Simulation summary

Crystal	Space group	Case	Theory	Result
intermetallic MnFeNi2	P4/mmm, #123	neutral Mn-on-Fe antisite defect (Mn_Fe), relative to the pure elements, supercell of 32 atoms	SevenNet-l3i5 (machine-learned potential)	energy of formation 0.22 eV
MgCd2Zn2S5 (magnesium cadmium zinc sulfide)	Cm, #8	-	r2SCAN	formation enthalpy -1.05 eV per atom